formula	space group	system	functional	remark	result
YbHgSn	P63mc	+1% biaxial strain in the (0001) plane	PBEsol	-	lowest optical phonon frequency at Γ (imaginary shown as negative) 51.81 1/cm
monoclinic IrMn$_{5}$	C2/m	-	MACE-MPA-0 (machine-learned potential)	not the ground state	lowest optical phonon frequency at Γ (imaginary shown as negative) 70.41 1/cm
trigonal K$_{3}$H$_{2}$Br	P-3m1	-	r2SCAN	-	lowest optical phonon frequency at Γ (imaginary shown as negative) 60.40 1/cm; relative permittivity ε$_{r}$ (electronic contribution, averaged over directions) 2.547; directionally averaged long-wavelength refractive index 1.596; birefringence (n$_{e}$ − n$_{o}$) 0.001
tetragonal SnPb$_{3}$SeTe$_{3}$	P4/mmm	-	r2SCAN	-	lowest optical phonon frequency at Γ (imaginary shown as negative) -52.08 1/cm
tetragonal FeLa$_{3}$Sb	P4mm	-	PET-OMat-S (machine-learned potential)	-	lowest optical phonon frequency at Γ (imaginary shown as negative) 49.88 1/cm
Ga4P2AsSb	Pmm2	-	PBEsol	-	lowest optical phonon frequency at Γ (imaginary shown as negative) 58.28 1/cm; lattice thermal conductivity (κ$_{xx}$ + κ$_{yy}$ + κ$_{zz}$)/3 at 300 K 22.24 W/mK; orientation-averaged phonon thermal conductivity at 300 K for isotopically pure material 22.75 W/mK
HfSi2GeO8	Cmm2	-	PET-OMat-S (machine-learned potential)	-	lowest optical phonon frequency at Γ (imaginary shown as negative) 57.87 1/cm
tetragonal CuSrGe$_{2}$Si	I4mm	-	SevenNet-0 (machine-learned potential)	-	lowest optical phonon frequency at Γ (imaginary shown as negative) 72.36 1/cm
orthorhombic sulfur dioxide (SO$_{2}$)	P2$_{1}$2$_{1}$2$_{1}$	+4.5% shear strain between [001] and [010]	PET-MAD-S 1.6+D3(BJ) (machine-learned potential)	-	lowest optical phonon frequency at Γ (imaginary shown as negative) 54.56 1/cm
monoclinic Al$_{3}$GaP$_{3}$Sb	Cm	-1% uniaxial strain along [010]	r2SCAN	-	lowest optical phonon frequency at Γ (imaginary shown as negative) 65.75 1/cm
orthorhombic AlPd$_{2}$Mg$_{2}$	Immm	-	PBEsol	-	lowest optical phonon frequency at Γ (imaginary shown as negative) 83.51 1/cm; e-ph coupling constant 0.380; mean free path l$_{e}$ of conduction electrons at 300 K 11.73 nm
rhombohedral GaIn$_{3}$PAs$_{3}$	R3m	-	MACE-MPA-0 (machine-learned potential)	-	lowest optical phonon frequency at Γ (imaginary shown as negative) 37.70 1/cm
tetragonal Al$_{2}$GaInN$_{4}$	P-42m	-	PBEsol	-	lowest optical phonon frequency at Γ (imaginary shown as negative) 152.9 1/cm; lattice thermal conductivity (κ$_{xx}$ + κ$_{yy}$ + κ$_{zz}$)/3 at 300 K 85.05 W/mK; κ$_{ph}$(300 K) perpendicular to the c axis 92.47 W/mK; c-axis component of the lattice thermal conductivity tensor at 300 K 70.21 W/mK; orientation-averaged phonon thermal conductivity at 300 K for isotopically pure material 86.74 W/mK
rhombohedral AlInS$_{3}$	R3c	-1.5% uniaxial strain along [0001]	PBEsol	-	lowest optical phonon frequency at Γ (imaginary shown as negative) 86.29 1/cm; lattice thermal conductivity (κ$_{xx}$ + κ$_{yy}$ + κ$_{zz}$)/3 at 300 K 4.187 W/mK; κ$_{ph}$(300 K) perpendicular to the c axis 3.824 W/mK; c-axis component of the lattice thermal conductivity tensor at 300 K 4.914 W/mK; orientation-averaged phonon thermal conductivity at 300 K for isotopically pure material 4.196 W/mK
trigonal Ga$_{3}$InP$_{2}$As$_{2}$	P3m1	at 2 GPa	LDA	-	lowest optical phonon frequency at Γ (imaginary shown as negative) 44.46 1/cm
cubic AgPd$_{3}$	Pm-3m	-	r2SCAN	-	lowest optical phonon frequency at Γ (imaginary shown as negative) 137.6 1/cm
orthorhombic Mo$_{3}$Ti$_{2}$Nb	Amm2	-	PET-OMAD-S (machine-learned potential)	-	lowest optical phonon frequency at Γ (imaginary shown as negative) 117.2 1/cm
tetragonal Ru$_{2}$CaSiGe	I4mm	-	HSE06	-	lowest optical phonon frequency at Γ (imaginary shown as negative) 155.1 1/cm
rhombohedral Sn$_{5}$Ge$_{2}$Si$_{3}$	R3m	at 2 GPa	PET-MAD-S 1.6 (machine-learned potential)	-	lowest optical phonon frequency at Γ (imaginary shown as negative) 27.63 1/cm
monoclinic GaIn$_{2}$AsPSb	Cm	+3.38% shear strain between [100] and [010]	PBEsol	-	lowest optical phonon frequency at Γ (imaginary shown as negative) 45.51 1/cm
trigonal Hg$_{6}$Se$_{5}$Te	P3m1	-	r2SCAN	-	lowest optical phonon frequency at Γ (imaginary shown as negative) 14.36 1/cm
rhombohedral Rb$_{4}$SeTe	R-3m	-2.4% biaxial strain in the (11-20) plane	PBEsol	-	lowest optical phonon frequency at Γ (imaginary shown as negative) 33.89 1/cm; relative permittivity ε$_{r}$ (electronic contribution, averaged over directions) 3.499; directionally averaged long-wavelength refractive index 1.871
Ca2IrRhN2	Pmmm	-	PBEsol	-	lowest optical phonon frequency at Γ (imaginary shown as negative) 83.16 1/cm
hexagonal GaTi$_{4}$Ge	P-6m2	on the lattice of Ti4GaSn	r2SCAN	-	lowest optical phonon frequency at Γ (imaginary shown as negative) 117.6 1/cm